trigonal TaNbN2 (P-3m1), +1.5% biaxial strain in the (11-20) plane | r2SCAN (remark: doubtful) | mean Fermi velocity 4.590 10⁵ m/s
tetragonal PdAuGa2 (P4/mmm) | r2SCAN (remark: doubtful) | mean Fermi velocity 9.971 10⁵ m/s
tetragonal Ta3Al (P4/mmm) | N12 (remark: doubtful) | mean Fermi velocity 3.504 10⁵ m/s
L12 PtCu3, +3% uniaxial strain along [110], other dimensions held | HSE06 (remark: doubtful) | mean Fermi velocity 8.531 10⁵ m/s
NaCl-type cerium nitride, +0.5% biaxial strain in the (111) plane | r2SCAN | mean Fermi velocity 2.278 10⁵ m/s | energy relative to the unstrained cell 0.514 meV/atom | mean in-plane stress, positive in tension 1.388 GPa
hexagonal LiBi (P63/mmc) | TPSS | mean Fermi velocity 6.335 10⁵ m/s | energy relative to the P4/mmm structure 186.3 meV/atom
orthorhombic trinickel aluminide (Ni3Al) (Cmmm) | PBEsol (remark: doubtful) | mean Fermi velocity 2.281 10⁵ m/s
cubic BaIn3 (Pm-3m) | PBEsol (remark: doubtful) | mean Fermi velocity 6.708 10⁵ m/s
ZnBi2 (P-3m1) | vdW-DF2 | mean Fermi velocity 6.566 10⁵ m/s | shear modulus (Hill average) 10.58 GPa | Young's modulus (Hill average) 27.15 GPa | elastic constant C11 41.09 GPa | elastic constant C12 10.90 GPa | elastic constant C13 14.08 GPa
tetragonal AgCu (P4/mmm), +1% uniaxial strain along [100] | BEEF-vdW (remark: doubtful) | mean Fermi velocity 11.79 10⁵ m/s
tetragonal SiPd2 (I4/mmm) | SCAN (remark: doubtful) | mean Fermi velocity 8.277 10⁵ m/s
hexagonal tantalum nitride (TaN) (P63mc) | LDA (remark: doubtful) | mean Fermi velocity 2.873 10⁵ m/s
cubic RuIrCuZn (F-43m), on the lattice of FeIrCuZn | r2SCAN | mean Fermi velocity 2.371 10⁵ m/s
cubic NbMoRuCo (F-43m), +1.2% uniaxial strain along [111] | PBEsol | mean Fermi velocity 1.862 10⁵ m/s | spin polarisation near the Fermi level -29.37 % | largest spin moment on one atom 0.427 μB | magnetocrystalline anisotropy (positive for an easy axis) -0.003 meV/atom | magnetocrystalline anisotropy per volume (positive for an easy axis) -0.034 MJ/m³ | energy relative to the unstrained cell 0.434 meV/atom
rhombohedral Sr2PtGe (R3m) | r2SCAN (remark: doubtful) | mean Fermi velocity 3.546 10⁵ m/s
tetragonal Au2InSn (P4/mmm) | LDA (remark: doubtful) | mean Fermi velocity 9.231 10⁵ m/s
cubic TiFe2Ga (Fm-3m), +0.75% biaxial strain in the (001) plane | r2SCAN (remark: doubtful) | mean Fermi velocity 2.465 10⁵ m/s | spin polarisation near the Fermi level -45.05 % | largest spin moment on one atom 2.520 μB | energy relative to the unstrained cell -9.257 meV/atom | mean in-plane stress, positive in tension 1.570 GPa
MoPt3 (Pm-3m), +1.5% biaxial strain in the (001) plane, other dimensions held | AM05 (remark: doubtful) | mean Fermi velocity 2.925 10⁵ m/s
rhombohedral CuInSTe (R3m) | optB88-vdW (remark: doubtful) | mean Fermi velocity 3.427 10⁵ m/s
Cu3Li (Pm-3m) | PBEsol (remark: doubtful) | mean Fermi velocity 7.654 10⁵ m/s
cubic TaMoW2 (Fm-3m) | vdW-DF2 (remark: doubtful) | mean Fermi velocity 7.454 10⁵ m/s
CsCl-type lead sulfide, at 1.5 GPa | r2SCAN+D3(BJ) | mean Fermi velocity 4.514 10⁵ m/s
tetragonal CaIn2Bi (P4/mmm) | HSE06 (remark: doubtful) | mean Fermi velocity 7.840 10⁵ m/s
tetragonal VRuCoCd (P4mm) | mBEEF (remark: doubtful) | mean Fermi velocity 2.443 10⁵ m/s